| formula | symmetry | theory | remark | result |
|---|---|---|---|---|
| LaCoPN | P4/nmm | r2SCAN | - | CIELAB lightness L* 63; redness (a*) -5; b* (CIELAB color) -5; CIELAB chroma C* 7 |
| Zr5TaFe4 | P4/mmm | r2SCAN | metallic, and in good metals electrons carry most of the heat | bulk modulus divided by modulus of rigidity 2.48; longitudinal wave velocity 4.76 km/s; transverse elastic wave velocity vt 2.44 km/s; average speed of sound 2.73 km/s; Debye characteristic temperature 316 K; κph,min 0.81 W m-1 K-1 |